Simulation summary

With MS1, we obtain for N-site O in ordered In₀.₅Ga₁.₅NAs [#35] (1 of 8 replaced) (remark: doubtful: it includes the strain energy of another functional's geometry) an energy of substitution of -2.94 eV.
Calculations on Sb substituting for S in FeSeS [P21/c] (1 in 8) with PET-OMat-S (machine-learned potential) yield an energy of substitution of 1.34 eV.
With HSE06, we obtain for Ti-site W in epsilon-Ti₂N [#136] (1 of 16 replaced) an energy of substitution of 1.66 eV.
With LDA, we obtain for Ru-site Ir in CaRuO₄ [#141] (1 of 8 replaced) (remark: doubtful: it includes the strain energy of another functional's geometry) an energy of substitution of 1.80 eV.
Calculations on Ta-site Bi in HfZrTaSe₆ [#156] (1 of 4 replaced) with mBEEF (remark: doubtful: it includes the strain energy of another functional's geometry) yield an energy of substitution of 1.06 eV.
Calculations on Ge-site Be in α-PbO2-type GeO₂ [#60] (1 of 16 replaced) with PET-OMat-S (machine-learned potential) yield an energy of substitution of 2.10 eV.
With r²SCAN+rVV10, we obtain for Zr-site Pb in Hf₃Zr₂CN₄ [#12] (1 of 6 replaced) an energy of substitution of 7.14 eV.
With r²SCAN+D3(BJ), we obtain for Si-site Sb (site 5 of 5) in triclinic CaSi₂O₅ (1 of 8 replaced) an energy of substitution of 7.35 eV.
With r²SCAN, we obtain for Pt-site Rh in Fr₂PtH₂ [#139] (1 of 5 replaced) an energy of substitution of 2.27 eV.
Calculations on Fe-site Li in α-FeSi₂ (1 of 8 replaced) with LDA (remark: doubtful: it includes the strain energy of another functional's geometry) yield an energy of substitution of 1.71 eV.
With HSE06, we obtain for Sc-site Y (site 1 of 2) in Sc₂Se₃ [#15] (1 of 12 replaced) (remark: doubtful: it includes the strain energy of another functional's geometry) an energy of substitution of -0.46 eV.
Calculations on Zn-site Ag (next to 2 Pd and 10 Zn) in PdZn₈ [#139] (1 of 24 replaced) with PBEsol yield an energy of substitution of -0.20 eV.